| formula | space group | case | functional | remark | result |
|---|---|---|---|---|---|
| HgIn4As4O | R3m | - | SevenNet-l3i5+D3(BJ) (machine-learned potential) | without LO-TO splitting | highest-frequency Γ mode without LO–TO splitting 465 cm-1 |
| BrCl5Sr3 | No. 38 | keeping the Ba3BrCl5 lattice | r2SCAN meta-GGA | - | calculated smallest valence-to-conduction band gap at the same k-point 5.290 eV |
| Cs2LiInCl6 | P-3m1 | +0.75% uniaxial strain along [1-100] | HSE06 hybrid DFT | - | calculated bandgap 5.10 eV |
| AgBrCs2 | No. 160 | - | B3PW91 | - | calculated bandgap 2.37 eV |
| LaNaS4Sr2 | No. 10 | - | MS0 | - | calculated smallest valence-to-conduction band gap at the same k-point 2.328 eV |
| GaSc4Zn3 | No. 166 | - | DFT (PBEsol) | - | bulk resistivity at room temperature 32.3 μΩ cm |
| NbTa2W2 | No. 107 | - | HSE06 hybrid DFT | without LO-TO splitting | highest-frequency Γ mode without LO–TO splitting 226 cm-1 |
| Cu2SnTe3 | No. 44 | under biaxial strain of +1.6% in the (001) plane | PET-MAD-S 1.6 (machine-learned potential) | - | frequency of the lowest Γ-point optical mode (negative values denote imaginary frequencies) 48.88 cm-1 |
| Ag2BO4Sc | No. 82 | under +2.4% shear between [100] and [001] | PET-MAD-S 1.6 (machine-learned potential) | - | elastic strain energy 0.055 meV/atom; shear stress τ 0.177 GPa |
| PtSiTi | No. 186 | keeping the TiCoSi lattice | DFT (PBEsol) | - | c-axis resistivity–mean free path product 17.78 10⁻¹⁶ Ω m² |
| Ga2In6Mn | No. 189 | - | r2SCAN meta-GGA | doubtful | spin polarization P close to the Fermi level -38.93 % |
| Ag2CdTe4Ti | No. 121 | - | DFT (PBEsol) | - | E_form -0.24 eV/atom |